Cs4Pd2TeSe3 (Pm) | MACE-MPA-0 (machine-learned potential) (remark: doubtful: the cell and its end members may not have kept one structure) | alloy formation enthalpy from the Pbam parent compounds Cs2PdTe2 and Cs2PdSe2 5.574 meV per atom